First-principles data

crystal & system & theory & remark & result \\
\hline
2H-WS2 (space group P63/mmc) with Nb replacing 2% of the W atoms (3.7×10²⁰ cm⁻³) & layered bulk, neutral dopants in a periodic supercell, undoped r2SCAN+rVV10 lattice parameters, without SOC & r²SCAN on r²SCAN+rVV10 geometries & the same calculation in HSE06 missed its lab check & rigid-band optical effective mass of the undoped host along the c axis at the same hole density 0.788 mₑ; m_opt,⊥c of the pristine host under rigid-band hole doping to the same carrier concentration 0.679 mₑ \\
P63mc ZnO containing 2.6×10²¹ cm⁻³ of Lu_Zn substitutional defects (6.25% of Zn sites) & periodic dopants in the neutral charge state, lattice vectors of the r2SCAN-relaxed undoped host, spin-orbit effects omitted & TASK on r²SCAN geometries & the same calculation in HSE06 missed its lab check & m*_opt ∥ c (undoped host, rigid bands, same n) 0.545 mₑ; free-carrier optical mass for light polarized perpendicular to c (rigid-band host, equal electron concentration) 0.567 mₑ \\